Simulation summary

FeCoNi (space group Imm2)
functional: PET-OMat-S (machine-learned potential)
formation enthalpy: 0.0 eV/atom

GaAlP₂ (space group R3m), P-site Se (next to 3 Al and 1 Ga), biaxial ε_∥ = +4.5% in (0001) ({111} in cubic indices), 1/14 substitution
functional: PW91
remark: doubtful: it includes the strain energy of another functional's geometry
energy of substitution: 0.5 eV